Simulation summary

Within TM, a substitutional sulfur impurity at the selenium site (SSe) in LaPd4Se2 (space group #136) (1 out of 8) (remark: doubtful: it includes the strain energy of another functional's geometry) is found to have a substitution energy of -0.05 eV.